We ran r2SCAN+rVV10 on LaAuCd (P-62m) and found that its density is 10.02 g/cm³, its energy above competing phases is -49 meV/atom, its cohesive energy is 3.84 eV/atom and its states at Fermi level is 0.80 per eV per atom.
When triclinic BaH2SiP4O14 (P-1) is calculated with r2SCAN meta-GGA, the density is 3.32 g/cm³, the energy above competing phases is -11 meV/atom and the cohesive energy is 5.36 eV/atom.